Y2RuCo(110) surface [#225], 7.1 Å film by DFT-HSE06 (remark: doubtful) → work function 3.49 eV
Hf2TaGe6 [C222], (001) surface, 6.9 Å film by DFT-HSE06 → work function 4.06 eV
BaPdAs(11-20) surface [#187], 8.6 Å film by TM → work function 3.22 eV
Ta5W(101) surface [#123], 12.4 Å film by vdW-DF3-opt1 → work function 4.03 eV
Ni3CuAl2 [P4/mmm], (101) surface, 8.2 Å film by DFT (LDA) → work function 4.13 eV
LaSc5Zn4, (101) film, about 10 Å thick (on the ordered crystal's own axes), with Hf for the outermost Sc by rev-vdW-DF2 → work function 3.84 eV
IrCo2Ni, (11-20) slab, about 8 Å thick by DFT-r2SCAN → work function 4.54 eV
Hf2ZrIn3(010) surface [#65], 6.6 Å film by DFT-r2SCAN → work function 3.98 eV